Calculated properties

When interstitial N in α-AlF3 (R-3c) is calculated with r2SCAN meta-GGA, the nearest-neighbor N-F distance (charge state 0) is 1.37 Å and the nearest-neighbor N-F distance (charge state -1) is 1.48 Å.